Simulation summary

Formula & System & Method & Remark & Result \\
\hline
Si$_{0.5}$Ge$_{0.5}$(100)-(2×1):H surface (one H per dimer atom) & reaction Si-H* + InMe3 → Si-InMe2* + CH4 (ligand exchange on a hydrogen-ended surface), 1.22 nm² supercell & r2SCAN+rVV10 & not checked against measurements; one random arrangement of the alloy & transition-state energy relative to the adsorbed state 1.03 eV; transition state energy with respect to the isolated reactants 0.50 eV; reverse barrier height with respect to the products in their adsorbed state 1.93 eV; E$_{a}$,overall incl. desorption (largest energy increase from any state to a later one) 1.03 eV \\
α-cristobalite SiO$_{2}$(101) surface with 4.9 single silanol groups/nm² & reaction O-Zr(NEtMe)(OH)2* + H2O → O-Zr(OH)3* + HNEtMe (co-reactant's ligand exchange; following O-H* + Zr(NEtMe)4 → O-Zr(NEtMe)3* + HNEtMe and then O-Zr(NEtMe)3* + H2O → O-Zr(NEtMe)2(OH)* + HNEtMe and then O-Zr(NEtMe)2(OH)* + H2O → O-Zr(NEtMe)(OH)2* + HNEtMe; the grafted Zr is bonded to one O and one OH of the surface), cell area 1.63 nm² & rev-vdW-DF2//r2SCAN+rVV10 & r2SCAN+rVV10 missed its lab check on barriers & transition-state energy above the adsorbed reactants 0.13 eV; E$_{TS}$ relative to the separated reactants -0.50 eV; back-reaction barrier from the surface-bound products 1.02 eV; overall ΔE‡ including the desorption step (greatest rise from any state to any that follows it) 0.99 eV \\
clean silicon (111) surface with a 2×2 array of adatoms & reaction PCl3(g) → PCl2* + Cl* (dissociative adsorption; PCl2 goes to the Si adatom and Cl to the Si rest atom) at an adatom and the nearest rest atom (bare Si and bare Si), 1.54 nm² supercell & rev-vdW-DF2//r2SCAN+rVV10 & r2SCAN+rVV10 missed its lab check on barriers & transition-state energy relative to the adsorbed state 0.32 eV; transition state energy with respect to the isolated reactants -0.27 eV; reverse activation energy 2.22 eV; overall activation energy, largest rise from any state to a later one 0.32 eV \\
H-covered Ge(111) with one adatom bound to each topmost Ge & etch step (*Ge)SiBr3 + HF(g) + H2O(g) → *GeH + H2O(g) + SiBr3F(g) (HF breaking the last Si-Ge back bond, with H2O as the proton's relay), cell area 1.25 nm² & rev-vdW-DF2//r2SCAN+rVV10 & r2SCAN+rVV10 missed its lab check on barriers; a higher saddle may lie on the way; the saddle covers only a later part of the step & intrinsic activation barrier (referenced to the adsorbed reactants) 1.58 eV; barrier height relative to the separated reactants 0.81 eV \\
β-Si$_{3}$N$_{4}$(0001) with 6.0 surface NH$_{2}$ and 6.0 surface NH species per square nanometre & reaction N-Si(SiCl3)Cl2* + N2H4 → N-Si(SiCl3)Cl(NHNH2)* + HCl (co-reactant's ligand exchange; following N-H* + Si2Cl6 → N-Si(SiCl3)Cl2* + HCl; the grafted Si is bonded to one NH of the surface; SiCl3 = trichlorosilyl), 1.50 nm² supercell & ωB97M-V//r2SCAN+rVV10 with a CCSD(T) cluster correction & r2SCAN+rVV10 missed its lab check on barriers; a higher saddle may lie on the way & transition-state energy relative to the adsorbed state 0.85 eV; transition state energy with respect to the isolated reactants 0.13 eV; reverse barrier height with respect to the products in their adsorbed state 0.70 eV; E$_{a}$,overall incl. desorption (largest energy increase from any state to a later one) 1.03 eV \\
clean InN(000$\bar{1}$) 2x2, In adatom model & reaction GaCl3(g) → GaCl2* + Cl* (dissociative adsorption; GaCl2 goes to the In adatom and Cl to the N rest atom) at an adatom and the nearest rest atom (bare In and bare N), 1.30 nm² supercell & r2SCAN+rVV10 & this method missed its lab check on barriers; a higher saddle may lie on the way; a spin crossing wasn't calculated & transition-state energy relative to the adsorbed state 3.89 eV; transition state energy with respect to the isolated reactants -0.43 eV; reverse activation energy 0.62 eV \\
clean (11$\bar{2}$0) GaN & reaction PH3(g) → PH2* + H* (dissociative adsorption; PH2 goes to the Ga atom and H to the N atom) at two bonded surface atoms (bare Ga and bare N), cell area 1.14 nm² & HSE06-D3(BJ)//r2SCAN+rVV10 & r2SCAN+rVV10 missed its lab check on barriers & transition-state energy above the adsorbed reactants 1.16 eV; E$_{TS}$ relative to the separated reactants 0.09 eV; reverse activation energy 1.86 eV \\
otherwise H-covered 3C-SiC(001)-2×1 & reaction B(CH3)3(g) → B(CH3)2* + CH3* (dissociative adsorption) at the two atoms of one dimer (bare Si and bare Si), 1.52 nm² cell & HSE06-D3(BJ)//r2SCAN+rVV10 & r2SCAN+rVV10 missed its lab check on barriers; a lower path may exist & transition-state energy relative to the adsorbed state 0.12 eV; transition state energy with respect to the isolated reactants -0.61 eV; activation energy of the reverse reaction starting from an intermediate 2.32 eV; overall activation energy, largest rise from any state to a later one 0.12 eV \\
clean Re(0001) & etch step CH3F(g) → CH3 (on 3 Re) + F (on 3 Re) (CH3F breaking its C-F bond), 1.05 nm² supercell & rev-vdW-DF2//r2SCAN+rVV10 & not checked against measurements & ΔE‡ relative to the adsorbed state 1.14 eV; TS energy relative to separated reactants 0.87 eV; reverse activation energy 2.55 eV; overall energy barrier (largest energy rise from any state to any later state) 1.14 eV \\
otherwise adsorbate-free β2(2×4) InAs(001) & reaction CH3* + H* → CH4(g) (recombinative desorption) at a threefold atom at the trench's edge and the dimer atom that it bears (In-CH3 and As-H), 2.96 nm² supercell & HSE06-D3(BJ)//r2SCAN+rVV10 & r2SCAN+rVV10 missed its lab check on barriers; a higher saddle may lie on the way & activation energy 1.74 eV; reverse barrier height with respect to the products in their adsorbed state 2.24 eV \\
bare (0001) surface of α-Al$_{2}$O$_{3}$ & etch step CF3I(g) → CF3 (on 1 O) + I (on 1 Al), with the surface's O-Al and O-Al formed (CF3I breaking its C-I bond), cell area 1.37 nm² & HSE06-D3(BJ)//r2SCAN+rVV10 & not checked against measurements; the saddle may be that of another motion & intrinsic activation barrier (referenced to the adsorbed reactants) 2.09 eV; barrier height relative to the separated reactants 1.36 eV; reverse activation energy 3.10 eV \\
clean GaAs (111)A substrate with the (2×2) surface structure & reaction Ga(C2H5)3(g) → Ga(C2H5)2* + C2H5* (dissociative adsorption; Ga(C2H5)2 goes to the As atom and C2H5 to the Ga atom) at two bonded surface atoms (bare Ga and bare As), 1.66 nm² supercell & RPBE//r2SCAN+rVV10 & r2SCAN+rVV10 missed its lab check on barriers & transition-state energy relative to the adsorbed state 0.30 eV; transition state energy with respect to the isolated reactants 0.74 eV; reverse activation energy 0.66 eV; overall activation energy, largest rise from any state to a later one 0.74 eV \\
otherwise hydrogen-terminated Ge(001) 2x1 surface & reaction SiH3Cl(g) → SiH2Cl* + H* (dissociative adsorption; SiH2Cl goes to the Ge atom and H to the Sn atom) at the two atoms of one dimer (bare Ge and bare Sn), 2.56 nm² supercell & r2SCAN+rVV10 & this method missed its lab check on barriers & transition-state energy relative to the adsorbed state 0.81 eV; transition state energy with respect to the isolated reactants 0.36 eV; reverse activation energy 1.74 eV; overall activation energy, largest rise from any state to a later one 0.81 eV \\
clean TiO$_{2}$(110) (rutile) & ligand transfer O* + COF2 → O-COF* + F*, which hands F to a top Ti atom (originally bonded to 5 O), 1.15 nm² supercell & rev-vdW-DF2//r2SCAN+rVV10 & not checked against measurements; sensitive to the slab's thickness & ΔE‡ relative to the adsorbed state 0.82 eV; TS energy relative to separated reactants -0.15 eV; reverse activation energy 2.05 eV \\
a-InGaZnO$_{4}$ with 6.9 OH/nm² & reaction O-SnBr3* + H2O → O-SnBr2(OH)* + HBr (co-reactant's ligand exchange; following O-H* + SnBr4 → O-SnBr3* + HBr; the grafted Sn is bonded to three O of the surface), 1.16 nm² supercell & rev-vdW-DF2//r2SCAN+rVV10 & r2SCAN+rVV10 missed its lab check on barriers; a lower path may exist; one patch of a glass that a learned potential made; other bonds change too; the barrier may be largely the molecule's release from another site; the saddle may be that of another motion & transition-state energy relative to the adsorbed state 1.42 eV; transition state energy with respect to the isolated reactants 0.46 eV; activation energy of the reverse reaction starting from an intermediate 0.58 eV; E$_{a}$,overall incl. desorption (largest energy increase from any state to a later one) 1.76 eV \\
clean Cu(111) & reaction NMe2* + H* → HNMe2 (ligand's removal by adsorbed hydrogen; following HNMe2 → NMe2* + H*), 0.88 nm² supercell & r2SCAN+rVV10 & not checked against measurements & activation energy from the start of the reaction path 1.05 eV; reverse barrier height with respect to the products in their adsorbed state 1.63 eV \\
hydroxylated wurtzite ZnO(10-10), with 3.0 terminal OH, 3.0 bridging OH and 3.0 H2O per nm² & reaction O-H* + Hf(NMe2)4 → O-Hf(NMe2)3* + HNMe2 (first ligand exchange), 1.34 nm² cell & HSE06-D3(BJ)//r2SCAN+rVV10 & r2SCAN+rVV10 missed its lab check on barriers; a barrierless path may exist & transition-state energy relative to the adsorbed state 0.01 eV; transition state energy with respect to the isolated reactants -1.49 eV; reverse barrier height with respect to the products in their adsorbed state 0.15 eV \\
hydroxylated bixbyite In2O3(111), with 3.4 bridging OH per nm² & reaction O-H* + O-In(NMe2)2* → (O)2In(NMe2)* + HNMe2 (later ligand exchange; following O-H* + In(NMe2)3 → O-In(NMe2)2* + HNMe2; the grafted In is bonded to two O of the surface), 1.78 nm² cell & RPBE//r2SCAN+rVV10 & r2SCAN+rVV10 missed its lab check on barriers & activation energy 0.06 eV; reverse barrier height with respect to the products in their adsorbed state 0.14 eV \\
a-HfO$_{2}$ with 6.7 OH/nm² & reaction O-H* + O-Hf(NEtMe)3* → (O)2Hf(NEtMe)2* + HNEtMe (later ligand exchange; following O-H* + Hf(NEtMe)4 → O-Hf(NEtMe)3* + HNEtMe; the grafted Hf is bonded to two O and one OH of the surface), 1.19 nm² supercell & RPBE//r2SCAN+rVV10 & r2SCAN+rVV10 missed its lab check on barriers; one patch of a glass that a learned potential made & highest minimum-to-saddle barrier -0.01 eV \\
clean Al(111) & reaction OH* → O* + H* (ligand's decomposition on a metal; following H2O → OH* + H), 1.10 nm² supercell & r2SCAN+rVV10 & not checked against measurements & activation energy 0.89 eV; reverse activation energy 1.43 eV \\
TiN(100) surface, no adsorbates or surface termination groups & reaction SiH2I2 → SiH2I* + I* (dissociative adsorption), 1.16 nm² supercell & rev-vdW-DF2//r2SCAN+rVV10 & r2SCAN+rVV10 missed its lab check on barriers; a barrierless path may exist; its electronic state is in doubt & transition-state energy relative to the adsorbed state 0.09 eV; transition state energy with respect to the isolated reactants -2.10 eV; reverse activation energy 0.05 eV \\
clean Au(111) & reaction NH3 → NH2* + H* (dissociative adsorption), 1.16 nm² supercell & rev-vdW-DF2//r2SCAN+rVV10 & r2SCAN+rVV10 missed its lab check on barriers & transition-state energy relative to the adsorbed state 2.13 eV; transition state energy with respect to the isolated reactants 1.56 eV; reverse activation energy 0.20 eV \\
ZrO$_{2}$(001) (monoclinic phase), hydroxylated with 7.5 bridging OH/nm² & etch step *Zr + *OH + HI(g) → *Zr-I + H2O(g) (HI turning OH into H2O), cell area 1.07 nm² & rev-vdW-DF2//r2SCAN+rVV10 & not checked against measurements; a barrierless path may exist & intrinsic activation barrier (referenced to the adsorbed reactants) 0.08 eV; barrier height relative to the separated reactants -0.33 eV; energy barrier for the back reaction from the adsorbed product complex 0.57 eV; effective activation energy E$_{a}$,eff (largest rise from any state to any subsequent state, desorption included) 1.04 eV \\